Calculated properties

When a surface W atom (bonded to 10 W, and to Cl and Al of the adsorbate; 0.1 Å above the adsorbate-free surface's top heavy atom) beside intact adsorbed AlMe2Cl on clean (110) surface of tungsten (coverage 0.88 per nm²) is calculated with r2SCAN ΔSCF on r2SCAN+rVV10 geometries (remark: its lab check passed, but had no case like this; at best metastable, as a reacted form is lower), the W 4f7/2 BE (vs. EF, one-point calibration to experiment) is 31.33 eV, the W 4f7/2 binding energy shift relative to the substrate peak is -0.06 eV, the initial-state W 4f7/2 chemical shift referenced to the substrate signal is 0.10 eV and the final-state component of the W 4f7/2 CLS (referenced to the substrate line) is -0.16 eV.